Formula & Symmetry & Method & Remark & Result \\
\hline
tetragonal TiZn$_{2}$Ga(001) surface & P4/mmm & r2SCAN & - & surface energy σ 1.69 J m⁻² \\
triclinic ordered TiGe$_{0.25}$Si$_{1.75}$ & P-1 & r2SCAN & - & G 110 GPa; E 259 GPa \\
orthorhombic CaZn$_{11}$Ti$_{24}$O$_{60}$ & Imm2 & HSE06 & - & calculated bandgap energy 4.67 eV \\
rhombohedral Tl$_{3}$SbS$_{3}$ & R3m & HSE06 & - & formation enthalpy -0.37 eV atom⁻¹ \\
orthorhombic CaTi$_{2}$O$_{5}$ & Pbam & r2SCAN & - & atomic volume 11.8 Å^3/atom \\
Heusler ScPt$_{2}$In & - & r2SCAN & - & K$_{0}$ 158 GPa \\
rhombohedral TbCoSc$_{6}$I$_{12}$ & R-3 & r2SCAN+rVV10 & 4f moments left out & magnetic moment per atom 0.00 μ_B/atom \\
trigonal LaIr$_{2}$O$_{6}$ & P-31m & HSE06 & - & calculated bandgap energy 0.74 eV \\
monoclinic Ti$_{5}$NbC$_{5}$ & C2/m & r2SCAN & - & atomic volume 11.3 Å^3/atom \\
AuIn31Sb32 & P-43m & r2SCAN+rVV10 & - & volumetric mass density 5.76 g/cm^3; energy relative to competing phases 16 meV/atom; cohesive energy per atom 2.92 eV atom⁻¹; DOS at the Fermi level 0.23 per eV per atom \\
orthorhombic ScGe$_{2}$(131) surface & Cmcm & r2SCAN+rVV10 & - & vacuum work function 4.11 eV \\
orthorhombic Hf$_{2}$ZnN(010) surface & Cmcm & RPBE & - & RPBE molecular adsorption energy of CO -1.10 eV \\